DFT results

r²SCAN+rVV10 predicts that a 4-atom Pd cluster on bare cubic TaN(100), distorted (unreacted with the surface) (remark: this method missed its lab check; the slab's magnetism may be an artefact; a soft, vacancy-free slab, unlike the real crystal) has an energy of the heaped or upright form less the flat-lying form of 0.53 eV.